Mn3HgS4 in Pmm2, no. 25 by PBEsol (remark: not the ground state) → net moment 1.85 μB per atom
CrN in I4/mmm, no. 139, -1% biaxial strain in the (110) plane by HSE06 → net moment 0.00 μB per atom
Co5Si in Cmmm, no. 65, spins ferromagnetic by r2SCAN → net moment 1.24 μB per atom
H2V2O5 in C2/m, no. 12, +2.4% biaxial strain in the (001) plane by PBEsol → net moment 0.22 μB per atom
BaMnSi in P213, no. 198 by PBE → net moment 1.07 μB per atom
V3O4Se2 in P3m1, no. 156 by rVV10 → net moment 0.13 μB per atom
Co7Al in Fm-3m, no. 225, +0.75% biaxial strain in the (001) plane by AM05 → net moment 1.12 μB per atom
NiZr4N5 in I4/m, no. 87 by HSE06 → net moment 0.20 μB per atom
FeCu2Pt2Pd4 in Imm2, no. 44 by mBEEF → net moment 0.51 μB per atom
Mn3Fe2Ni2 in Imm2, at 15 GPa by HSE06 → net moment 2.55 μB per atom
MgMnCu2N in P4/mmm, no. 123 by r2SCAN → net moment 0.00 μB per atom
NiAl2 in Fm-3m, no. 225, on the lattice of PdAl2 by HSE06 → net moment 0.00 μB per atom